{"formula": "BeZn2Se2Te", "sg": "P3m1", "case": "(11-20) surface, 9.9 Å film", "xc": "r2SCAN+D3(BJ)", "computed band gap E_g [eV]": 2.48}
{"formula": "zirconium monophosphide", "sg": "R3m, No. 160", "xc": "AM05", "DOS within ~0.4 eV of E_F [states/eV per atom]": 0.288}